First-principles data

Within r2SCAN+rVV10, C8H14K2O12 [P2_1/c] is found to have a bulk modulus of 22 GPa.
Within HSE06, Na2AgAs (sodium silver arsenide) [Cmcm] is found to have a calculated least direct gap of 1.25 eV and a calculated band gap with spin-orbit coupling of 1.23 eV.